Calculated properties

adsorbed H on Si-precovered (11.5 nm⁻²) Ni-terminated δ-Ni2Si(100) (cell axes ordered b < a < c), 1.05 nm² cell
functional: rev-vdW-DF2
remark: the surface itself rearranges; the layer rearranges into a higher form than its reference, and a lower one may exist
shortest H–Si bond length between adsorbate and surface: 1.50 Å